Crystal & Symmetry & System & Functional & Computed bandgap [eV] & measured \\
\hline
monoclinic PtNiSb4(1 1 0) & P2/m & 6.3 Å film & r²SCAN+rVV10 & 0.2 & - \\
trigonal Rb2LiCoCl6(11-20) & P-3m1 & 13.7 Å film & r²SCAN+rVV10 & 1.5 & - \\
IrPdZnSn & I-4m2 & (100) surface, 6.2 Å film & PBEsol+DMFT & 0.0 & - \\
trigonal La6Co2Ni & P-31m & - & mBEEF & 0.0 & - \\
pyrite-type SiN2(1 1 0) & - & 6.3 Å film & BEEF-vdW & 0.7 & - \\
monoclinic Pd3Te2Se2 & Cm & - & SG4 & 0.0 & - \\
orthorhombic CeCrS3 & Pnma & - & r2SCAN meta-GGA & 0.0 & - \\
wurtzite CdSe & P63mc & - & HSE06 hybrid DFT & 1.6 & band gap 1.7 eV (hexagonal) \\